## clean Mo(110) surface, one impact of a neutral 50 eV Ar atom, angle to normal: 75°, impact parameters: 1.83 Å and 1.43 Å (two top-layer Mo atoms), slab temperature: 0 K
r²SCAN molecular dynamics results
remark: not checked against measurements; one trajectory, not a mean
number of unhealed bond breaks in the slab: 0.00

## fluorinated monoclinic HfO2(-111) at a coverage of 18.3 F nm⁻², one impact of a neutral 75 eV Ar atom, incident along the normal, aimed at a point 0.1 Å from the middle of the widest gap between the top atoms, on a line that passes 1.73 Å from F 1.0 Å above the top and 1.85 Å from F 0.3 Å above the top, slab at 0 K
r²SCAN molecular dynamics results
remark: not checked against measurements; an atom too slow to escape was removed all the same; one trajectory, not a mean
number of original slab bonds still broken between the remaining atoms after relaxation: 13
bond formation count in the slab between the remaining atoms, after relaxing: 10

## bare amorphous Al2O3, one impact of a neutral 25 eV Ar atom, incident along the normal, on a line that passes 0.79 Å from O 0.6 Å below the top and 0.88 Å from Al 1.2 Å below the top, slab at 0 K
r²SCAN molecular dynamics results
remark: not checked against measurements; one trajectory, not a mean; a learned potential made the glass
number of original slab bonds still broken between the remaining atoms after relaxation: 5
bond formation count in the slab between the remaining atoms, after relaxing: 7

## rearranged form of amorphous SiO2 with F, one impact of a neutral 25 eV H atom, incident along the normal, on a line that passes 0.56 Å from F 1.4 Å below the top and 0.92 Å from Si 2.3 Å below the top, slab at 0 K
r²SCAN molecular dynamics results
remark: not checked against measurements; a longer run might end differently; one trajectory, not a mean; a learned potential made the glass
number of unhealed bond breaks in the slab: 0.00

## bare TiN(100), one impact of a neutral 25 eV H atom, incident along the normal, aimed at a point 0.1 Å from the highest Ti atom, on a line that passes 0.10 Å from Ti 0.2 Å below the top and 0.10 Å from N 2.2 Å below the top, slab at 0 K
r²SCAN molecular dynamics results
remark: not checked against measurements; the pseudopotentials make the closest collision's repulsion too high; one trajectory, not a mean; leaves out the loss to the electrons, which may be larger
number of unhealed bond breaks in the slab: 0.00

## bare W(110), one impact of a neutral 25 eV O atom, incident along the normal, on a line that passes 0.87 Å from W at the top and 0.84 Å from W 2.1 Å below the top, slab at 0 K
RPBE molecular dynamics results
remark: not checked against measurements; one trajectory, not a mean
number of unhealed bond breaks in the slab: 0.00

## freestanding graphene, one impact of a neutral 25 eV Ar atom, incident along the normal, aimed at a point 0.1 Å from the highest C atom, on a line that passes 0.10 Å from C at the top and 1.36 Å from C at the top, slab at 0 K
r²SCAN molecular dynamics results
remark: not checked against measurements; one trajectory, not a mean
number of unhealed bond breaks in the slab: 0.00

## single layer of MoS2, one impact of a neutral 25 eV F atom, normal incidence, impact parameters 1.44 Å and 1.89 Å to two topmost S atoms, T = 0 K
r²SCAN molecular dynamics results
remark: not checked against measurements; one trajectory, not a mean
number of unhealed bond breaks in the slab: 0.00